DFT results

formula & symmetry & functional & average volume per atom [Å³/atom] \\
\hline
Lu$_2$Hg$_9$Ge$_4$F$_{24}$ & P-1, #2 & r2SCAN+D4 & 15.9 \\
Si2TeS3 & C2 & r2SCAN+rVV10 & 24.9 \\
In$_4$C$_6$Te$_5$ & P3m1, #156 & r2SCAN+rVV10 & 24.8 \\
Si$_3$Te$_5$Se & P2$_1$/c, #14 & r²SCAN & 33.1 \\
Ba$_2$Ag$_{17}$ & R-3m, #166 & r2SCAN+rVV10 & 20.2 \\
NaCu$_2$AsSe$_4$ & I-42m, #121 & r²SCAN & 23.6 \\
Tl$_2$LaSbS$_4$ & C2, #5 & r2SCAN+rVV10 & 27.5 \\
Li$_2$LuCu$_2$Te$_4$ & C2/m, #12 & r2SCAN+D4 & 24.0 \\